First-principles data

At the DD-PBE0 on r2SCAN+rVV10 geometries level, Ba5Ti4O13 (Fmm2) shows a calculated band gap of 3.8 eV.

At the r2SCAN+rVV10 level, Ni(111) with adsorbed Si2Cl6 and no other surface species or termination layer (not dissociated, surface concentration 1.20E14 cm-2) (remark: this method missed its lab check; at best metastable, as a reacted form is lower in r2SCAN+rVV10) shows an E_slab+ads − E_slab − E_ads,free of -0.77 eV.

At the r2SCAN on r2SCAN+rVV10 geometries level, a Si atom (in a molecule with no bond to the surface; bonded to N and 3 C) of intact adsorbed SiMe3(NMe2) on amorphous Si3N4 with 4.3 NH2 and 4.3 NH per nm² (coverage 0.86 per nm²) (remark: one small patch, and a learned potential made the glass; the surface is metastable, as it has a lower form) shows a Si Bader charge (ground state) of 2.86 e, a final-state partial charge on Si from Bader analysis, including the charge of the core hole of 2.10 e and an adsorbate's uptake of Bader electrons in response to core ionisation (overstates the charge transfer) of 0.06.

At the optB88-vdW on rev-vdW-DF2 geometries level, an ordered monolayer of the thiol C6HF5S (R-SH → RS* + H*, R = pentafluorophenyl, H* on a surface anion) on clean anatase TiO2(101) surface (2.07 molecules/nm², 2 per cell) (remark: not checked against measurements) shows a monolayer formation energy per molecule from the uncoated substrate and the vapor (negative values favorable) of -1.25 eV.

According to r2SCAN on r2SCAN+rVV10 geometries, intact adsorbed thiophene on uncovered, distorted (100) face of TaN in its cubic phase (adsorbed at an areal density of 0.65/nm²) (remark: the thin slab distorts; the surface is metastable, as it has a lower form) has an adsorbate-modified work function of 3.27 eV.

At the optB88-vdW//rev-vdW-DF2 level, the CO adsorbate on Rh(100) (remark: the same calculation in rev-vdW-DF2 missed its lab check on binding energies) shows a ΔG_ads (harmonic approximation, 200 °C, 10 Pa) of -0.91 eV, a ΔG_ads (harmonic approximation, 300 °C, 10 Pa) of -0.68 eV and a ΔG_ads (harmonic approximation, 400 °C, 10 Pa) of -0.45 eV.

At the LC-ωPBE-D3(BJ)/SMD//B3LYP-D4 with no outer waters and a literature proton hydration energy level, the aqueous acid–base equilibrium [Sr(C3H2O4)(H2O)7] ⇌ [Sr(C3H2O4)(OH)(H2O)5]⁻ + H⁺ + H2O (ligand, in any protonation state: malonate) (remark: the same calculation in ωB97M-V/SMD missed its lab check; the method's mean absolute error on like measurements is 4.1 log units) shows an acidity constant pK_a at 25 °C of 20.2.

According to r²SCAN, the Si–Nb complex (SiHf–NbHf) in monoclinic hafnium oxide (lowest-energy structure taken separately for each charge) (remark: not checked against measurements) has a V_rel (q = 0) of -0.1 Å3.

At the HISS level, substitutional vanadium on the Al site in rhombohedral lanthanum aluminate (#167) (net spin moment: 1 μB for charge +1, 2 μB for charge 0) shows a generalised configuration coordinate offset ΔQ between the +1 and 0 charge states of 1.88 amu^½ Å and a maximum atomic displacement between charge states +1 and 0 of 0.12 Å.

At the rev-vdW-DF2 level, an ordered monolayer of the carboxylic acid C7H6O2 (R-COOH → RCOO* + H*, R = phenyl, H* on a surface anion) on uncoated MgO(100) substrate (remark: this kind of calculation missed its lab check) shows a molecular areal density of lowest energy per molecule (candidates 3.25, 3.79 and 4.55) of 3.79 molecules/nm².

At the r2SCAN on HSE06 geometries level, the H–Y complex (H_i–Y_Zr) in ZrSiO4 (zirconium silicate) (#141) (charge -1, spin 1/2, about C1 symmetry, nucleus: O with 1 Si at 1.61 Å and 2 Zr at 2.20 to 2.22 Å, 2.22 Å from the atom with the most spin) (remark: this charge is never the stable one) shows a ¹⁷O quadrupole coupling constant of -2.49 MHz and a spin density integrated over the atom's Voronoi cell of 0.029 electrons.

According to RPBE ΔSCF on r2SCAN+rVV10 geometries, an N atom (in C8H20N2Si; bonded to H, C and Si) of reacted SiH2(NHtBu)2 (split into C8H20N2Si (on O and Ru) and 2 × H (on Ru)) on Ru(0001)-p(2×2)-O (θ = 1/4, hcp sites) (adsorbed at an areal density of 0.57/nm²) (remark: not checked against measurements; other products may be lower) has a core-level N 1s binding-energy shift (relative to N bonded to H, C and Si in gaseous SiH2(NHtBu)2, after adding the adsorbate-free surface's work function) of -0.79 eV.

At the PBEsol ΔSCF on HSE06 geometries level, a Zn atom (bonded to 3 O at 1.81 to 1.94 Å; 2.4 Å from the defect's centre; 1.7 Å into the amorphous In3GaZn2O8 from the interface) at an O vacancy (charge +2; 0.1 Å into the amorphous HfO2 from the interface) in a stack of amorphous HfO2 on amorphous In3GaZn2O8 (remark: atoms' shifts narrowly missed their lab check; one small model of the interface; includes a wider rearrangement of the stack; atoms move off their sites) shows a Zn 2p XPS peak shift toward higher binding energy from the average position inside the amorphous In3GaZn2O8 before the defect is introduced of 0.99 eV, a Zn 2p initial-state shift with respect to the average binding energy in the interior of the amorphous In3GaZn2O8 without the defect of 1.15 eV and a final-state contribution to the Zn 2p core-level shift relative to the mean line inside defect-free amorphous In3GaZn2O8 of -0.16 eV.

At the HSE level, an N atom (bonded to 4 Si at 1.69 to 1.85 Å; 4.3 Å from the defect's centre; 3.4 Å into the amorphous Si3N4 from the interface at the N face (000-1) of Al0.25Ga0.75N) at an N vacancy (charge +3; 0.8 Å into the Al0.25Ga0.75N from the interface at the N face (000-1) of Al0.25Ga0.75N) in a stack of polar-oriented Al0.25Ga0.75N with Si3N4 overlayers (remark: one small model of the interface) shows a net charge on N from ground-state IAO population analysis of -1.10 e.

According to r2SCAN+rVV10//rev-vdW-DF2, MoO(acac)(a) → MoO(a) + acac(a) on molybdenum(321) (acac: acetylacetonate) (remark: the same calculation in rev-vdW-DF2 missed its lab check) has an activation energy from the adsorbed reactant of 0.77 eV.

At the HSE level, the Zn–Mg complex (ZnIn–MgIn) in bixbyite indium oxide (#206) (lowest-energy structure taken separately for each charge) (remark: not checked against measurements) shows a V_rel (q = 0) of -7.0 Å3, a lowest (most negative or least positive) strain derivative of the formation energy among defect orientations, (001) biaxial tension, q = 0 of 36 meV/%, a max. slope of formation energy vs. (001) biaxial tensile strain across orientational variants of the defect, charge 0 of 157 meV/%, a strain sensitivity of the defect formation energy under [110] uniaxial tensile stress, signed minimum over orientations (q = 0) of 6 meV/% and a highest slope of formation energy vs. tensile strain among defect orientations, uniaxial stress along [110], charge 0 of 83 meV/%.

According to r2SCAN ΔSCF on HSE06 geometries, a Ge atom (bonded to 4 Si at 2.39 to 2.40 Å; 3.9 Å from the defect's centre; 0.7 Å into the Si0.5Ge0.5 from the interface) at a Si vacancy (charge 0; 3.5 Å into the Si0.5Ge0.5 from the interface) in a stack of coherent epitaxial Si0.5Ge0.5 film on Si(001) (remark: atoms' shifts narrowly missed their lab check; one small model of the interface) has a Ge 2p XPS peak shift towards higher binding energy from the mean peak position inside defect-free Si0.5Ge0.5 of -0.11 eV.

At the BEEF-vdW on rescaled rev-vdW-DF2 geometries level, penetration of atomic hydrogen into the aluminum-terminated (100) surface of RuAl (7 H adatoms per cell (9.8 per nm²), the least tightly bound one going from its lowest-energy absorbed state up to 2.15 Å deep to the lowest-energy one 2.15–4.3 Å deep, the rest staying on the surface) (remark: not checked against measurements; not the effective barrier, as the route passes a lower minimum that would trap the atom) shows an E_TS − E_IS without zero-point energy of 0.20 eV.

According to LAK with a full core hole on r2SCAN geometries, an O atom (neighbours Zn at 1.89 Å (which has 4 O), In at 2.06 Å (5 O), In at 2.10 Å (5 O)) in reduced-density amorphous InGaZnO4 (ρ = 4.75 g cm⁻³) (quenched structure 5, no defects, broadening of 1 eV, energy axis shifted so the ZnO peak matches experiment) (remark: not checked against measurements; a learned potential made the glass) has an O K-edge XAS peak cross-section (1st of 4 peaks) of 0.90 Mb, an absolute height of the 2nd of 4 peaks in the oxygen K-edge absorption spectrum of 0.74 Mb, a σ_peak (O K-edge XAS, peak 3 of 4) of 0.68 Mb and an O K-edge absorption cross section at the 4th of 4 peaks of 0.39 Mb.

According to PBEsol on HSE06 geometries, Ca on Y's site next to Ge on Y's site in cubic Y2O3 (Ia-3) (charge +2, spin 1, on the Y site with 6 O at a mean 2.28 Å and the Y site with 6 O at a mean 2.28 Å, about C1 symmetry, nucleus: Y with 6 O at 2.20 to 2.46 Å, 4.7 Å from the atom with the most spin) (remark: the isotropic part lacks core polarization) has an isotropic hyperfine constant a of yttrium-89 of 3.39 MHz and an axial component b of the ⁸⁹Y hyperfine tensor (where A∥ = a + 2b) of 0.07 MHz.

At the HSE06 on r2SCAN geometries level, the Al recoil in AlF3 (aluminum fluoride) (α-AlF3, CN = 6 (F), 176 atoms, 0 K, knock-on along the Miller–Bravais direction [1 -0.14 -0.86 -0.18], 22° from the closest bond, miss distance 0.5 Å to the F atom 4.1 Å in front, one MD run with 56.3 eV PKA energy) (remark: not checked against measurements) shows a max. PE over trajectory frames (perfect lattice taken as zero) of 36.97 eV.

According to r2SCAN+rVV10, the ligand transfer F* + TiCl4 → Cl* + TiFCl3, which hands Cl to a top Hf atom (originally bonded to 6 F) on a-HfF4 (cell area 1.39 nm²) (remark: one site of one small amorphous model) has a length of the newly formed Cl-Hf bond in the product of 2.32 Å.

At the rev-vdW-DF2//r2SCAN+rVV10 level, SiH2(NEt2)2 adsorbed on Ge(100)-(2×1), with one OH and one H on each dimer, and every OH on the same side of the row (coverage 0.39 per nm², reacted: split into SiC8H22N2O (with OH from the surface, unbound) and H (on Ge), 1 Si-H bond opened) (remark: not checked against measurements; other products may be lower) shows a reactive adsorption energy relative to the gas-phase molecule (negative = exothermic) of -1.66 eV.

At the r²SCAN level, antipolar orthorhombic Pbca HfO2 with a neodymium cation fraction of 6.25% and a compensating oxygen-vacancy concentration of 1.56% of O sites (-2% biaxial strain relative to the polar phase's (001) plane, lowest-energy orientation for this phase, one Hf30Nd2O63 SQS cell) (remark: not checked against measurements) shows a shortest cell edge in the pseudocubic setting of 4.953 Å, an intermediate pseudocubic lattice parameter of 5.169 Å and a longest edge of the pseudocubic cell of 5.267 Å.